Ni$_2$PtN in #63 by PBEsol => V/N 10.8 Å^3/atom
Sr10As2Se7 in C2/m by r2SCAN => ΔE$_f$ -2.08 eV/atom
Ba$_2$La$_2$Cu$_5$Au in #164 by r2SCAN => net magnetization 0.00 Bohr magnetons per atom
TaTc$_{24}$Sn$_4$ in #217, (110) surface plane by r2SCAN => workfunction 4.53 eV